Q: What does r²SCAN give for SrAl2P2 (space group R-3m)?
A: The lowest optical phonon at the zone centre (negative if imaginary) is 122.0 cm⁻¹.